DFT results

## zinc-blende InSb [F-43m], Pt on In's site
HSE results
r_min(Pt–Sb), charge state q = +1: 2.58 Å
off-center displacement of Pt (charge state +1): 0.14 Å
r_min(Pt–Sb), charge state q = 0: 2.59 Å
off-center displacement of Pt (charge state 0): 0.08 Å